DFT results

| Compound | Space group | Method | Result |
|---|---|---|---|
| Ti<sub>2</sub>Pd<sub>9</sub>Sn | P4/mmm | r2SCAN | formation energy -0.6 eV/atom |
| Cs<sub>3</sub>Sn<sub>2</sub>Br<sub>4</sub>Cl<sub>3</sub> | Immm | r2SCAN+rVV10 | nearest neighbours (Sn–Cl) 2.76 Å; nearest neighbours (Sn–Br) 2.88 Å; nearest neighbours (Cs–Br) 3.55 Å |